Formula, Space group, Case, Theory, Nearest-neighbor distance averaged over all atoms [Å], Thickness d from the bottommost to the topmost atom [Å], Average spacing between neighboring layers [Å]
ZrSSe, #156, "isolated sheet, 5-layer-thick film", PBE+D3(BJ), 2.596, 26.63, 5.893